According to r2SCAN, 4H-SiC (P63mc) with Tl on 2.78% of the C sites (1.3×10²¹ cm⁻³) (periodic array of neutral dopants, site beside 4 Si (hexagonal), at the undoped r2SCAN lattice, site symmetry 3m, no spin-orbit coupling) (remark: not checked against measurements; another form is close in energy, and other methods may prefer it) has a share of the conduction band edge on Tl of 7.1 % and a spin splitting of the conduction band edge (minority minus majority) of 0.017 eV.